## hydrogenated amorphous silicon carbide (SiC:H) with 42% H (modelled as Si40C44H60), one CH4 molecule, at one cell's bottleneck, in a ring of 10 Si and 10 C atoms, centred 1.29 Å from the nearest atom of the undisturbed glass, closest contact H to H 1.69 Å, at the transition state
r2SCAN+rVV10 results
remark: the glass is a bond-switching model
total Bader charge of the molecule: -0.02 e
longest molecular bond length: 1.090 Å
maximum atomic displacement of the glass: 1.49 Å
deformation energy of the glass: 1.27 eV

## Mo [Im3̄m, cubic], isotropic in-plane tensile strain, (110) orientation, out-of-plane lattice spacing optimized
DFT-r2SCAN results
in-plane normal stress along [001] at maximum stress (tension positive): 23.9 GPa
normal stress σ acting in the plane at 90° to [001], at the highest point of the stress-strain curve (σ > 0 in tension): 22.5 GPa
shortest Mo–Mo bond length at peak stress among bonds present in the unstrained crystal: 2.66 Å
maximum Mo-Mo distance at maximum stress among pairs that are neighbors at zero strain: 3.45 Å

## interstitial hydrogen in amorphous indium gallium zinc oxide (In:Ga:Zn = 4:1:1), mean of the values at the individual sites
HISS results
remark: a learned potential made the glass; not checked against measurements; only 5 of 28 sites gave a value; in r2SCAN it would probably ionise first at most sites; a larger cell would probably lower r2SCAN's barrier at most sites
smallest single-jump barrier for metal-bonded H to form a hydroxyl group, charge state -1: 1.38 eV

## solid Ta(C2H6Te)Cl5 (C2H6Te has SMILES C[Te]C), molecular crystal, space group Cmc21, 2 formula units per primitive cell
PBE0-D4//rev-vdW-DF2 results
remark: the same calculation in rev-vdW-DF2 missed its lab check on differences between like compounds; melting and decomposition are ignored; this method overstates metal-organics' vapor pressures, on average over tenfold
log10(p_vap/Pa) at 25 °C: -0.8
log10(p_vap/Pa) at 75 °C: 1.6
log10(p_vap/Pa) at 125 °C: 3.3
log10(p_vap/Pa) at 175 °C: 4.7
subl. temp. (VP = 1 mmHg): 362 K

## non-crystalline In-Ga oxide of metal composition In:Ga = 1:2, O atom (bonded to 1 In and 2 Ga; to 2 In and 2 Ga without the defect; 3.77 Å from the defect) at an O vacancy holding two H (charge +2; as one H on metal and a hydroxyl; the missing O was bonded to 1 In and 2 Ga; nearest metals Ga at 1.8 Å, In at 2.1 Å, Ga at 2.2 Å, In at 3.3 Å and Ga at 3.6 Å)
DFT-r2SCAN results
remark: such values missed their lab check; a learned potential made the glass; the structure isn't a minimum in HSE06
nuclear quadrupole coupling constant C_Q of ¹⁷O: 4.32 MHz
asymmetry η_Q of the quadrupole coupling tensor: 0.46

## fluorinated bixbyite In2O3(111), with 3.4 F per nm², ligand transfer F* + Si(CH3)3(NMe2) → NMe2* + SiF(CH3)3, which hands NMe2 to a top In atom (originally bonded to 3 O and 3 F), 1.78 nm² cell
r2SCAN+rVV10 results
remark: not checked against measurements; the product has a lower form
energy of the separated products relative to the separated reactants: 0.09 eV

## SiH₂Cl₂ + N₂H₄ → SiHCl₂NHNH₂ + H₂ (gas-phase protonolysis)
PBE0-D3(BJ)//ωB97X-D3(BJ) results
remark: the same calculation in ωB97M-V missed its lab check on activation energies
enthalpy of the singlet transition state relative to the separated reactants at 298 K: 110.4 kJ mol⁻¹

## NiSi [Pnma, orthorhombic], (2 0 1) surface, outer planes as cut: Si/Si/Ni/Si at depths of 0.0/0.3/0.6/0.8 Å, axes: 5.2 × 3.4 × 5.6 Å
optB88-vdW//rev-vdW-DF2 results
remark: not checked against measurements
surface energy γ (at mid-range chemical potentials): 2.05 J/m^2